crystal, case, functional, remark, result
unsupported 6-cation-layer (001) slab cleaved from ferroelectric o-ZrO2 (Pca21), "polar axis [001], 27 Å² surface cell with 1 × (N substituted for O on the P+ surface, H⁺ adsorbed on the P− surface)", r²SCAN on r²SCAN+rVV10 geometries, "not checked against measurements; rough, as the bare film leaves this phase", "formation energy per surface charge pair from the bare film and NH3, with H2O as byproduct (negative values are favorable) 2.968 eV"
unsupported 5-cation-layer HfO2 (111) slab cleaved from the centrosymmetric orthorhombic Pbcn phase, "orientation given for a 4.9 × 5.7 × 5.2 Å bulk cell, each surface carrying 1 adsorbed HF per 48 Å²", r²SCAN on r²SCAN+rVV10 geometries, not checked against measurements; the bare film is only metastable; it may have no barrier to the lower form; only metastable, adsorption energy per HF relative to the bare film (negative if favorable) -2.614 eV
unsupported 8-cation-layer (101) slab cleaved from ferroelectric o-Hf0.5Zr0.5O2 (Pca21), "polarized along c, alternating planes of hafnium and zirconium, 1 oxygen per 37 Å² of each face exchanged one-to-one for NH", HSE06 on r²SCAN+rVV10 geometries, not checked against measurements; includes the effect of the field from its faces' net charge; the bare film is only metastable; it may have no barrier to the lower form; only metastable, "E_sub per O replaced by NH (referenced to the clean slab, NH3 consumed, H2O formed, negative if favored) 0.915 eV"